Calculated properties

## TaRu6Ga5 (Cmmm)
r2SCAN results
L* (CIELAB colour): 71
a* (CIELAB colour): -4
CIELAB yellow-blue coordinate b*: -4
chroma C*: 6

## La4SBr5 (C2/m)
r2SCAN+rVV10 results
L* (CIELAB colour): 62
a* (CIELAB colour): 6
CIELAB yellow-blue coordinate b*: 17
chroma C*: 18

## Hf4N3S (P6_3/mmc)
r2SCAN results
L* (CIELAB colour): 88
a* (CIELAB colour): -3
CIELAB yellow-blue coordinate b*: -1
chroma C*: 3

## BaSrIrO4 (I4mm)
r2SCAN results
L* (CIELAB colour): 47
a* (CIELAB colour): -2
CIELAB yellow-blue coordinate b*: 1
chroma C*: 2

## Mg6Ga5Al (Immm)
r2SCAN results
L* (CIELAB colour): 88
a* (CIELAB colour): 2
CIELAB yellow-blue coordinate b*: -4
chroma C*: 4

## ordered RhIn0.5Ga0.5 (P4/mmm)
r2SCAN results
L* (CIELAB colour): 74
a* (CIELAB colour): 1
CIELAB yellow-blue coordinate b*: -2
chroma C*: 3

## Y6PtSe5 (C2/m)
r2SCAN results
L* (CIELAB colour): 63
a* (CIELAB colour): 7
CIELAB yellow-blue coordinate b*: 19
chroma C*: 20

## Hf2MoC3 (P-3m1)
r2SCAN results
L* (CIELAB colour): 73
a* (CIELAB colour): -2
CIELAB yellow-blue coordinate b*: 5
chroma C*: 5

## SrHg2 (Imma)
r2SCAN results
L* (CIELAB colour): 78
a* (CIELAB colour): 7
CIELAB yellow-blue coordinate b*: 6
chroma C*: 9

## AlGe (Cmc21)
r2SCAN results
L* (CIELAB colour): 73
a* (CIELAB colour): 7
CIELAB yellow-blue coordinate b*: -2
chroma C*: 7

## Hf3Mn2In3 (P-62m)
r2SCAN results
L* (CIELAB colour): 76
a* (CIELAB colour): 3
CIELAB yellow-blue coordinate b*: 2
chroma C*: 3

## Ba2Mg4Sn3Bi (P-4m2)
r2SCAN results
L* (CIELAB colour): 76
a* (CIELAB colour): -2
CIELAB yellow-blue coordinate b*: -5
chroma C*: 6